DFT results

r²SCAN+rVV10 with HSE06 band edges predicts that O on Bi's site in CaMg2Bi2 [P-3m1] (in the growth that favours it most) has an energy of defect formation with the Fermi level at the gap centre of 2.64 eV.
r²SCAN+rVV10 with HSE06 band edges predicts that Fe on Sn's site in MgZnSn2As4 [I-4] (site 2b at 0 0 0.5, in the growth that favours it most) has a formation energy at the VBM for charge state 0 of 1.75 eV, a formation energy at the VBM for charge state -1 of 2.00 eV and a formation energy at the VBM for charge state -2 of 3.17 eV.